DFT results

formula  case  method  remark  core-level Hf 4f7/2 binding-energy shift (relative to the substrate's own line) [eV]
hydroxylated monoclinic HfO2(-111), with 2.3 terminal OH, 2.3 bridging OH and 2.3 H2O per nm²  surface Hf atom (bonded to 6 O, and to O of the adsorbate; 1.9 Å below the adsorbate-free surface's top heavy atom) beside intact adsorbed HCOOH, coverage 0.76 per nm²  PBEsol ΔSCF on r2SCAN+rVV10 geometries  its lab check passed, but had no case like this; at best metastable, as a reacted form is lower; less sure for a transition metal in a compound  0.31